First-principles data

clean W(110), HfCl4 adsorbed on a full inhibitor layer of acetic acid (bound by AcOH → C2H3O2* + ½ H2; 7.4 per nm²), 1.48 nm² supercell
functional: transition-state theory on rev-vdW-DF2//r²SCAN+rVV10
remark: not checked against measurements; with estimated vibrations
Ea(molecular desorption, 250 °C) in the Arrhenius rate law: 0.74 eV
decadic logarithm of the molecular desorption rate constant in s⁻¹ at 150 °C: 9.5
decadic logarithm of the molecular desorption rate constant in s⁻¹ at 250 °C: 11.2
decadic logarithm of the molecular desorption rate constant in s⁻¹ at 350 °C: 12.3

unsupported 5-cation-layer ZrO₂ (100) slab cleaved from the tetragonal P42/nmc phase, orientation given in the axes of a 3.6 × 3.6 × 5.2 Å cell, both faces clean
functional: HSE06 on r²SCAN+rVV10 geometries
remark: not checked against measurements
surface energy γ (mean of both faces): 1.52 J m⁻²
energy with respect to the bulk monoclinic (P21/c) phase: 807.3 meV per cation
energy of the uncleaved crystal above the bulk monoclinic phase (space group P21/c): 95.3 meV per cation
unsigned vacuum potential jump ΔV_vac between opposite faces: 0.00 eV

CoSi₂ (Fm3̄m), Au diffusion by exchange with a vacancy, Si sublattice, paired with V_Si, rich limits at the elemental references or the onset of spontaneous vacancy formation, other compounds not considered
functional: PBEsol on r²SCAN geometries
remark: the same calculation in r2SCAN missed its lab check; diffusion in real samples may be far faster
diffusion activation energy at the equilibrium vacancy concentration under Co-rich conditions: 2.21 eV
diffusion activation energy at the equilibrium vacancy concentration under Si-rich conditions: 3.07 eV

reaction Al(CH₃)* + H* → Al* + CH₄* on Al/Rh-terminated RhAl(110)
functional: rev-vdW-DF2
length of the breaking Al-C bond in the transition state: 2.15 Å
r(C···H) of the newly forming bond in the transition structure: 1.44 Å
transition-state imaginary-mode wavenumber with immobile slab atoms, sign dropped: 1325 cm^-1
total net Bader charge of the adsorbed species in the TS geometry: 1.06 e
ZPE correction to Ea,fwd: -0.01 eV